Calculated properties

monoclinic titanium ruthenium nickel silicide TiRuNiSi3 in Pm
functional: PBEsol
energy of formation: -0.6 eV per atom

cubic gold indium oxide Au6InO8 in Fm-3m
functional: r2SCAN
remark: doubtful: two programs disagree under PBEsol
energy of formation: -0.3 eV per atom

rhombohedral cesium indium arsenide Cs3In3As2 in R-3m
functional: PET-MAD-S 1.6 (machine-learned potential)
energy of formation: -0.3 eV per atom

tetragonal strontium calcium niobium oxide SrCaNb2O6 in P4/mmm
functional: LDA
remark: doubtful: it includes the strain energy of another functional's geometry
energy of formation: -3.3 eV per atom

tetragonal Ti-Ag-Al compound TiAg2Al in P4/mmm
functional: LDA
remark: doubtful: it includes the strain energy of another functional's geometry
energy of formation: -0.1 eV per atom

tetragonal V-Mn-Pd compound VMn3Pd12 in P4/mmm
functional: r2SCAN
energy of formation: -0.4 eV per atom

tetragonal Hf-Zr-Co compound Hf2ZrCo3 in P4/mmm
functional: LDA
remark: doubtful
energy of formation: -0.4 eV per atom

trigonal ReS4Se2Ta2 in P3m1
functional: rev-vdW-DF2
energy of formation: -0.8 eV per atom

rhombohedral potassium tin sulfide KSnS2 in R-3m
functional: LDA
energy of formation: -0.9 eV per atom

hexagonal Al4C2SeSn in P-6m2
functional: r2SCAN
energy of formation: -0.1 eV per atom

trigonal NbSe4Te2W2 in P3m1
functional: r2SCAN+rVV10
energy of formation: -0.5 eV per atom

tetragonal beryllium iron silicide BeFeSi in I4mm
functional: PBEsol
energy of formation: -0.5 eV per atom

trigonal Cd3S3TeZn in P3m1
functional: r2SCAN
energy of formation: -0.7 eV per atom

orthorhombic manganese cadmium oxide Mn3CdO4 in Pmmm
functional: PBEsol
remark: not the ground state
energy of formation: -1.1 eV per atom

hexagonal titanium platinum silicide TiPtSi in P-62m
functional: rev-vdW-DF2
remark: doubtful: it includes the strain energy of another functional's geometry
energy of formation: -1.0 eV per atom

orthorhombic Zr-Ta-Pt compound ZrTaPt8 in Cmmm
functional: rMS-RPBEl
remark: doubtful: it includes the strain energy of another functional's geometry
energy of formation: -0.4 eV per atom